DFT results

HSE06 on r²SCAN geometries gives the twinned slab bounded by two (111) twin boundaries three interplanar spacings apart in gallium monoarsenide (#216) (two interfaces together, periodic repeat of 59 Å) (remark: not checked against measurements) a calculated bandgap of the fault-free crystal of 1.354 eV.
r2SCAN predicts that the (0001) I3 (T2) stacking fault in gallium mononitride (#186) (spacing between periodic images d = 52 Å) (remark: not checked against measurements) has a calculated bandgap of the fault-free crystal of 2.367 eV.
HSE06 on r²SCAN geometries predicts that the Holt-type inversion domain boundary on (10-10) in carborundum (#186) (with a lateral rigid-body shift off the ideal structure, periodically repeated every 30 Å) (remark: not checked against measurements) has a calculated bandgap of the fault-free crystal of 3.160 eV.
HSE06 on r²SCAN geometries predicts that the inclusion of four cubically stacked layers on (0001) in InP (P63mc) (both faces together, repeated every 55 Å) (remark: not checked against measurements) has a calculated bandgap of the fault-free crystal of 1.416 eV.